First-principles data

1. Mo substituting for Al at the Σ5 (310)[001] symmetric tilt grain boundary in CsCl-type IrAl, substituting on the most compressed Al site, one solute atom per 0.85 nm²: DFT-r2SCAN (remark: not checked against measurements) segregation energy relative to a substitutional site in bulk IrAl (negative = favorable segregation) -0.60 eV